Simulation summary

A surface Mo atom (bonded to O and 10 Mo, and to F of the adsorbate; 1.1 Å below the adsorbate-free surface's top heavy atom) beside intact adsorbed HfF4 on Mo(110)-(2×1) with 0.5 ML of O in threefold hollow sites (adsorption density 0.89 nm⁻²) was studied in r²SCAN on r²SCAN+rVV10 geometries, where its Mo Bader charge (ground state) equals 0.47 e and its Bader charge on core-ionised Mo, counting the hole's positive charge equals 0.04 e.